DFT results

Task: estimate the rev-vdW-DF2 result for the elementary step IrO<sub>3</sub>* + * → IrO<sub>2</sub>* + O* on Ir(211) (remark: this method missed its lab check).
Answer: activation energy (E<sub>a</sub>) relative to the adsorbed reactant state 0.36 eV

Q: What does optB88-vdW//rev-vdW-DF2 give for the dissociation of adsorbed CoF into adsorbed Co and adsorbed F on Co/Si-terminated CoSi(100) (remark: the same calculation in rev-vdW-DF2 missed its lab check; the saddle has no imaginary mode on a rigid slab)?
A: The activation energy (E<sub>a</sub>) relative to the adsorbed reactant state is 0.41 eV.